Calculated properties

TeBr (C2/m, no. 12), scheme: MBD-FI, parts: chains by HSE06+MBD-FI -> chain–chain binding energy from HSE06 with many-body dispersion (MBD-FI) 145 meV/Å